Computed values

monoclinic InGaSeTe [Cm, No. 8], -1.5% (100) biaxial strain by MACE-MPA-0 (machine-learned potential) → strain energy per atom 3.574 meV atom⁻¹, half-trace of the in-plane stress tensor (compression negative) -1.507 GPa